Task: estimate the rev-vdW-DF2//r2SCAN+rVV10 result for the removal of one surface atom as SiH2(g) on initially unpassivated silicon (111), 2×2 adatom model with rest atoms, after adsorbing 3.9 hydrogen atoms per nm² (1.53 nm² supercell) (remark: not checked against measurements; an upper bound).
Answer: energy of removal at the most favourable site found, using surface ligands where any are needed 4.91 eV

Q: What does HSE06//r2SCAN+rVV10 give for the removal of one surface atom as HfF4(g) on amorphous HfO2 with 6.7 OH per nm², after adsorbing 3.3 HF per nm² (1.20 nm² cell) (remark: not checked against measurements; a rebuilt layer, which a real surface needn't reach; an upper bound; one patch of a glass that a learned potential made)?
A: The energy of removal at the most favourable site found, using surface ligands where any are needed is 4.16 eV.

Q: What does rev-vdW-DF2//r2SCAN+rVV10 give for the removal of one surface atom as Cu(g) on Br/Cu(111) with 6.1 Br atoms nm⁻² adsorbed on the originally clean surface (0.66 nm² supercell) (remark: not checked against measurements; an upper bound)?
A: The energy of removal at the most favourable site found, using surface ligands where any are needed is 4.02 eV.